Computed values

Task: estimate the transition-state theory on HSE06-D3(BJ)//r2SCAN+rVV10 result for the reaction O-Si(NMe2)3* + H2O → O-Si(NMe2)2(OH)* + HNMe2 (co-reactant's ligand exchange; following O-H* + Si(NMe2)4 → O-Si(NMe2)3* + HNMe2; the grafted Si is bonded to one O of the surface) on SiO2(101) (α-cristobalite, 4.9 single silanols/nm²) (in-plane supercell area of 1.63 nm²) (remark: r2SCAN+rVV10 missed its lab check on barriers).
Answer: log10(k_f/s⁻¹) at 300 °C starting from the adsorbed pre-reaction complex 0.3 and log10(k_f/s⁻¹) at 400 °C starting from the adsorbed pre-reaction complex 2.0